DFT results

MS-PBEl gives Ru3PuB2 (P6/mmm, #191) a volume of 12.8 Å³ per atom. G0W0+BSE gives thortveitite (Sc2Si2O7) (C2/m) (at 10 GPa) an optical transition energy (median) of 11.15 eV. Stillinger-Weber (force field) gives Cd7S3Te4 (R3m, #160) a volume of 29.8 Å³ per atom. GGA-PBEsol predicts that In2Cu4Au3 (C2/m, #12) has a lowest q = 0 optical phonon frequency ν_opt (minus sign if imaginary) of 41.21 cm-1. GGA-PBEsol predicts that Ba3Ge4 (Immm) (at 1.5 GPa) has a density of states within about 0.2 eV of the Fermi energy of 0.547 states/eV per atom. PET-OMat-S (machine-learned potential) predicts that Ga2Au2HfMg2 (R-3m, #166) has a K0 of 86 GPa. r²SCAN+D3(BJ) predicts that HfZr2Se6 (P-31m) (P-31m order with 33% unlike pairs) has a ΔEf of -1.57 eV per atom. PET-OMat-S (machine-learned potential) predicts that PtFe7 (Pmmm, #47) has a G_VRH of 71.03 GPa, a Hill-averaged Young's modulus of 179.4 GPa, a Hill-averaged Poisson ratio of 0.263, a longitudinal wave speed cL in a polycrystal of 4.729 km/s, a polycrystalline transverse sound velocity of 2.682 km/s and a Debye temperature derived from elastic moduli of 384.4 K. HSE gives Ga6InP4Sb3 (Cm, #8) (uniaxial strain ∥ [010]: +1.5%) an E_onset (α = 10 μm⁻¹) of 2.253 eV, a reflectance at 589 nm of 35.45 %, a real part of the complex refractive index at 589 nm of 3.907, an optical constant k at λ = 589 nm of 0.364, a real part of the complex refractive index at 193 nm of 1.343 and an optical constant k at λ = 193 nm of 2.805. SevenNet-0 (machine-learned potential) predicts that Ni2Pt5Co2Fe (P2/m, #10) has a lowest q = 0 optical phonon frequency ν_opt (minus sign if imaginary) of 30.45 cm-1. RS-DDH gives 4H-GeC (P63mc) (-3% uniaxial strain along [0001]) a calculated E_gap of 2.79 eV. vdW-DF3-opt1 gives InRbAsH (P63mc, #186) an elastic tensor component C33 of 36.25 GPa, an elastic tensor component C44 of 20.64 GPa, a Hill-averaged Poisson ratio of 0.239, a longitudinal wave speed cL in a polycrystal of 3.514 km/s, a polycrystalline transverse sound velocity of 2.058 km/s and a Debye temperature derived from elastic moduli of 230.2 K. TASK gives Al3B2As5 (I-4m2) a CBM effective mass of 0.32 m₀. PBEsol+U gives wolframite-type NiMoO4 (P2/c) (at 5 GPa) a total magnetic moment per atom of 0.33 μ_B/atom. GGA-PBEsol gives Ni3Pt4Mo (I4/mmm, #139) (P = 4.5 GPa) a volume of 13.1 Å³ per atom. GLLB-SC gives C9H10As2 (P21, #4) (remark: doubtful) a CBM effective mass of 4.29 m₀.